Calculated properties

We ran PBEsol on Au4Y3As4 (Immm, #71) and found that its volume is 21 Å³/atom.
When InScAl2N4 (P3m1) (on the lattice of InGaAl2N4) is calculated with PBEsol, the theoretical band gap is 1.6 eV.
When Sb3AsTe3 (R-3m, #166) is calculated with r2SCAN+D3(BJ), the formation energy is -0.1 eV/atom.
When Al2CoIr2FeTa2 (P-4m2, #115) is calculated with r2SCAN, the net magnetic moment is 0.4 μB/atom.
We ran HSE06 on Ag2CdMg3 (P4/mmm, #123) and found that its theoretical band gap is 0.0 eV.
When Y3FeGa5 (P-62m) is calculated with r2SCAN, the density of states within about 0.2 eV of the Fermi level is 0.545 states/eV per atom, the spin polarisation near the Fermi level is -53.89 % and the largest spin moment on one atom is 2.495 μB.
We ran PBEsol on Zn6Au2CuTa3 (Cmmm, #65) and found that its elastic Debye temperature is 288.4 K.
We ran r2SCAN on ZnInGeAs3 (Cm) and found that its lattice constant a is 13.59 Å, its lattice constant b is 4.101 Å, its lattice constant c is 5.827 Å, its density is 5.401 g/cm³, its mean distance to the nearest neighbour is 2.465 Å and its β of the conventional cell is 115.3 °.
We ran LDA on Ca8Co (Fm-3m) (remark: doubtful: it includes the strain energy of another functional's geometry) and found that its formation energy is 0.1 eV/atom.
When Ni3Ir8 (C2/m, #12) is calculated with PBEsol, the density of states within about 0.4 eV of the Fermi level is 1.179 states/eV per atom.
When MgSbTe2Cl (C2/m, #12) is calculated with r2SCAN, the transverse speed of sound in a polycrystal is 1.773 km/s and the elastic Debye temperature is 185.8 K.
We ran r2SCAN+D3(BJ) on Sn3Se4Te2 (P3m1, #156) and found that its volume is 28 Å³/atom.
We ran LDA on Ag2SiTe3 (Cm, #8) ([100], [010] shear strain component = +6.75%) and found that its density of states within about 0.4 eV of the Fermi level is 0.391 states/eV per atom.
We ran HSE06+D3(BJ) on Bi4RuBr2 (I4/m, #87) (under biaxial strain of +2% in the (110) plane) (remark: doubtful: the cells may differ in a second way, such as a distortion that only some of them made, so their differences needn't come from the stated change) and found that its theoretical band gap is 1.1 eV.
We ran HSE06 on PdCeAs2 (P4/nmm, #129) and found that its density of states within about 0.2 eV of the Fermi level is 0.644 states/eV per atom.
We ran revTPSS on SrAuAs (P-6m2) and found that its density of states within about 0.2 eV of the Fermi level is 0.250 states/eV per atom and its mean Fermi velocity is 3.911 10⁵ m/s.
When C12H30I4N2 (C2/m, #12) (3 GPa) is calculated with WC, the theoretical smallest direct gap is 1.721 eV.
We ran r2SCAN-L on Ca2SiTe4 (Imma, #74) (ordered Imma structure with 46% unlike-atom pairs) (remark: doubtful: it includes the strain energy of another functional's geometry) and found that its formation energy is -0.7 eV/atom.
We ran r2SCAN on Hf2CS MAX phase (under biaxial strain of -2% in the (0001) plane) and found that its density of states within about 0.2 eV of the Fermi level is 0.161 states/eV per atom, its energy relative to the unstrained cell is 13.92 meV/atom and its mean in-plane stress, positive in tension is -7.763 GPa.
When SrIrIn (Pnma) is calculated with SevenNet-l3i5 (machine-learned potential), the bulk modulus is 69 GPa.
When Cd4Cu2S5O (C2/m) (at 10 GPa) is calculated with HSE06, the density of states within about 0.4 eV of the Fermi level is 0.109 states/eV per atom.
We ran rVV10 on C3H12GaN (R3m, #160) (remark: doubtful) and found that its hole mass (harmonic mean over directions) is 1.851 m_e.
We ran SevenNet-0 (machine-learned potential) on Ga4Co6MoMn (I4/mmm, #139) (remark: without LO-TO splitting) and found that its highest zone-center phonon frequency is 244 cm-1.
When TaLaMg2O6 (R-3, #148) (uniaxially strained by +1% along [11-20]) is calculated with r2SCAN (remark: doubtful), the hole mass (harmonic mean over directions) is 2.672 m_e.